First-principles data

Task: estimate the DFT (PBEsol) result for SrZnGeS$_{4}$ (space group #82).
Answer: density 3.63 g/cm³
In experiments on SrZnGeS4 (orthorhombic, Fdd2), the density is 3.612 g/cm³ (X-ray density).

Q: What does r2SCAN meta-GGA give for CAS2 (CaAl$_{2}$Si$_{2}$O$_{8}$) (space group #81)?
A: The density is 2.56 g/cm³ and the cohesive energy is 6.34 eV/atom.
Experimentally, CaAl2Si2O8 (anorthite, P-1) has a density of 2.77 g/cm³ (298 K, approximate).

Task: estimate the r2SCAN meta-GGA result for MgCd(CO$_{3}$)$_{2}$ (space group #2).
Answer: density 4.11 g/cm³, energy above competing phases 20 meV/atom and cohesive energy 5.35 eV/atom

Task: estimate the r2SCAN meta-GGA result for LiSn$_{2}$ (space group #64) (without spin polarization).
Answer: density 5.95 g/cm³, cohesive energy 2.81 eV/atom and states at Fermi level 0.354 per eV per atom

Task: estimate the r2SCAN meta-GGA result for CaPt$_{5}$Si$_{3}$ (space group #5) (without spin polarization).
Answer: density 11.25 g/cm³, cohesive energy 5.64 eV/atom and states at Fermi level 0.24 per eV per atom

Q: What does r2SCAN meta-GGA give for PaN$_{2}$ (space group #225)?
A: The density is 10.77 g/cm³, the energy above competing phases is 296 meV/atom, the cohesive energy is 6.74 eV/atom and the states at Fermi level is 0.63 per eV per atom.

Q: What does r2SCAN meta-GGA give for RaPd$_{2}$As$_{2}$ (space group #123)?
A: The density is 8.38 g/cm³, the energy above competing phases is -27 meV/atom, the cohesive energy is 3.87 eV/atom and the states at Fermi level is 0.23 per eV per atom.

Task: estimate the r2SCAN+rVV10 result for scheelite-type silver pertechnetate.
Answer: density 5.69 g/cm³, energy above competing phases -166 meV/atom and cohesive energy 4.78 eV/atom